Calculations on the (100) tetragonal Ag8Ga surface (space group I4/mmm) (thickness t = 8.5 Å) with SG4 (remark: doubtful: it includes the strain energy of another functional's geometry) yield a surface energy per unit area of 1.18 J m-2. Calculations on a neutral Se-on-Co antisite (4-fold site) in Co5Se8 (space group I-4m2) (26-atom cell) with GGA-PBEsol yield an electronic DOS in a window of about ±0.4 eV centered on the Fermi energy of 0.642 states/eV per atom. Calculations on the (010) monoclinic Y6GaTe5 surface (space group C2/m) (thickness t = 6.4 Å) with r²SCAN+D3(BJ)-ATM yield an E_vac − EF of 2.96 eV. Calculations on a neutral Cu monovacancy in rhombohedral CuInHf2O6 (space group R3) (periodic cell with 70 atoms) with r²SCAN+D3(BJ) yield a calculated widest band gap in the vicinity of the Fermi level of 1.772 eV and a calculated electronic gap between occupied and empty levels of 0.000 eV. Calculations on the (001) cubic BaCuSi surface (space group P213) (thickness t = 13.1 Å) with OFR2 yield an E_vac − EF of 2.81 eV. With DFT-LDA, we obtain for MoCrMnAl (space group F-43m) an electronic DOS in a window of about ±0.4 eV centered on the Fermi energy of 0.909 states/eV per atom, a spin polarization near EF of -31.35 % and a maximum spin magnetic moment on a single atom of 1.110 μ_B. With HSE, we obtain for the (001) orthorhombic ScGe2 surface (space group Cmcm) (thickness t = 3.8 Å) (remark: doubtful: it includes the strain energy of another functional's geometry) a surface energy per unit area of 0.95 J m-2. Calculations on the (0001) hexagonal Mg2CuAl surface (space group P63/mmc) (thickness t = 12.6 Å) with HSEsol yield an electronic DOS in a window of about ±0.2 eV centered on the Fermi energy of 0.294 states/eV per atom. Calculations on the (10-10) trigonal ZrNb2CN2 surface (space group P-3m1) (thickness t = 10.9 Å) with DFT-LDA yield an electronic DOS in a window of about ±0.2 eV centered on the Fermi energy of 0.396 states/eV per atom. Calculations on the (10-10) hexagonal YAuSi surface (space group P-62m) (thickness t = 18.0 Å) with r²SCAN+rVV10+SOC yield an electronic DOS in a window of about ±0.2 eV centered on the Fermi energy of 0.247 states/eV per atom. Calculations on triclinic Re2SSe2Te (space group P-1) with r²SCAN+D3(BJ) yield a length of lattice vector a of 6.644 Å, a length of lattice vector b of 6.722 Å and a lattice parameter c of 6.806 Å. With HSE, we obtain for the (110) monoclinic Sc6S5 surface (space group C2/m) (thickness t = 10.3 Å) an electronic DOS in a window of about ±0.2 eV centered on the Fermi energy of 0.406 states/eV per atom.